Simulation summary

CoPt3O6 [Cmmm], at 8 GPa; HSE06 (remark: not the ground state); lowest ω<sub>opt</sub>(Γ) (< 0 if imaginary) 119.0 cm^-1
BaAl2O4 [I41/a]; PBEsol; calculated lowest direct band-gap energy E<sub>dir</sub> 2.572 eV [experimental value: BaAl2O4 (P63): band gap = 5.8 eV (approximate)]